Within HSE06 hybrid DFT, ScPd2Cu in No. 139 is found to have a calculated bandgap energy of 0.0 eV.
a (001)-oriented Lu2Te3 surface in No. 70 (18.9 Å film) was studied in HISS+SOC, where its calculated bandgap energy equals 1.4 eV.